DFT results

## MgAl2O4 spinel (#227), Be_Mg center
r²SCAN results
unpaired electron count at charge +1: 1
unpaired electron count at charge 0: 0.0

## wurtzite BeO (P63mc), vacancy of O, net spin 1 μB at charge +1 and 0 μB at charge 0
HSE results
remark: such barriers missed their lab check, and real ones can be far lower
classical barrier to electron trapping by the defect in charge state +1, from configuration-coordinate curves: 2.09 eV
activation barrier for capture of an electron at charge +1, Marcus model: 1.75 eV
hole capture barrier E_b (classical, CCD, initial charge state q = 0): 0.68 eV
non-radiative hole-capture barrier by Marcus theory, starting from charge state 0: 0.66 eV

## amorphous indium gallium zinc oxide with an atomic ratio of In:Ga:Zn = 3:1:1, Zn atom (with a share of the trapped electrons; neighbours O at 1.91, 1.97 and 2.05 Å; nearest metal In at 2.52 Å; 4.36 Å from the defect) at interstitial H (charge -1; as a hydroxyl; nearest metals In at 2.4 Å, In at 2.7 Å, In at 2.7 Å, In at 3.0 Å and Ga at 3.2 Å)
r²SCAN results
remark: such values missed their lab check; a learned potential made the glass; the structure isn't a minimum in HSE06; it may ionize in a larger cell; metals trap two of the electrons, and in HSE06 such forms are almost never as stable as charge +1
⁶⁷Zn quadrupolar coupling constant C_Q: -17.0 MHz
EFG asymmetry parameter η: 0.47

## Mo3Si (Pm-3n), randomly placed interstitial O atoms, 3.1 per 100 lattice sites
LDA on PBEsol geometries results
remark: the interstitials may not be on their most stable site
g(E_F), electronic density of states per atom at the Fermi level: 0.48 states/(eV atom)

## AlI3 adsorbed on the Br-precovered (7.7 nm⁻²), Al/Sc-terminated Al3Sc(111) surface, A = 1.16 nm²
optB88-vdW//rev-vdW-DF2 results
remark: the same calculation in rev-vdW-DF2 missed its lab check on clean surfaces
adsorption energy, with more negative values meaning stronger binding: -0.85 eV

## amorphous indium gallium zinc oxide with an atomic ratio of In:Ga:Zn = 5:1:6, In atom (bonded to 5 O; 3.33 Å from the defect) at interstitial H (charge +1; as a hydroxyl; nearest metals Ga at 2.4 Å, In at 2.6 Å, Zn at 2.9 Å, In at 3.1 Å and In at 3.2 Å)
HSE06 on r2SCAN geometries results
remark: such values missed their lab check, which had only other elements; a learned potential made the glass; the sign means little, as η is near 1
C_Q (e²qQ/h) of ¹¹⁵In: 188 MHz

## (Zn, O)-codoped zb-AlN (Zn on 4.17% of cation sites, O on 4.17% of anion sites), σ = 0, single SQS configuration, Al46Zn2N46O2
GGA-PBEsol results
remark: not checked against measurements
lattice constant a: 4.383 Å

## monoclinic ZrO2 (P21/c), Pd on Zr's site, net spin 1 μB at charge -1 and 0 μB at charge -2, in a metastable form at charge -2
r²SCAN results
remark: a lower electronic state was found; the host also self-traps holes; such energies were too low in their lab check
vertical emission energy for recombination of a valence band hole with the defect in charge state -2: 1.76 eV
optical ionization energy (vertical) for hole detrapping from charge -1: 3.59 eV